Computed values

According to r²SCAN0, a neutral Mg vacancy defect ($\mathrm{Vac_{Mg}}$) (site 3 of 3) in Mg$_{3}$GaAlN$_{4}$ (space group Cc) (36-atom cell) has a calculated occupied-unoccupied gap of 0.000 eV and a maximum local spin moment of 0.533 μ_B.
At the DFT-r2SCAN level, the (100) surface plane of ordered GaP$_{0.4}$As$_{0.4}$Sb$_{0.2}$ (space group C2) (8.9 Å film) shows an electron affinity (EA) of 3.74 eV.
According to optB86b-vdW, a (11$\bar{2}$0) thin film of InAu$_{2}$SbBi$_{2}$ (about 9 Å thick (on the ordered crystal's own axes)) has a WF of 4.42 eV.
According to MACE-MPA-0 (machine-learned potential), As substituting for Se (site 1 of 4) in Zn3Ga2Se6 (space group R3) (1 in 18) has an energy of substitution of 1.52 eV.
At the DFT-PBEsol level, a neutral Mo vacancy defect ($\mathrm{Vac_{Mo}}$) (site 2 of 2) in ordered Sr$_{0.5}$Ca$_{0.5}$MoO$_{4}$ (space group I$\bar{4}$m2) (36-atom cell, from the pure elements) shows an energy of formation of 16.23 eV.
At the DFT-r2SCAN level, InPd$_{2}$SbBi (space group C2/m) shows a θ$_{D}$ from the mean sound velocity of 197.4 K.
At the DFT-HSE06 level, I substituting for Br (site 1 of 3) in Nb2Tl5S4Br9 (space group Immm) (5.56% I) shows a calculated widest gap in the density of states around E$_{F}$ of 2.695 eV and a calculated occupied-unoccupied gap of 2.695 eV.
At the DFT (LDA) level, Rh$_{5}$Cu (space group P4/mmm) (remark: doubtful: it includes the strain energy of another functional's geometry) shows a ΔH$_{f}$ of 0.06 eV atom⁻¹.